Computed values

| crystal | case | functional | remark | mean bond distance between the tungsten atom and its first neighbours [Å] | distance from W to its closest neighboring atom [Å] | largest distance from W to a nearest neighbor [Å] | off-site displacement of the tungsten atom [Å] | M_tot per dopant [μB] | mean radius R_1 of the replaced atom's first coordination shell in the dopant-free host [Å] |
|---|---|---|---|---|---|---|---|---|---|
| W-doped InGaZnO₄ (R3m, 25% of Zn sites substituted, 3.1×10²¹ cm⁻³) | crystal with Ga and Zn in separate layers, periodic array of neutral dopants, at the undoped r2SCAN lattice, site symmetry m | r2SCAN meta-GGA | not checked against measurements; another form is close in energy, and other methods may prefer it | 2.068 | 1.947 | 2.188 | 0.32 | 2.88 | 1.987 |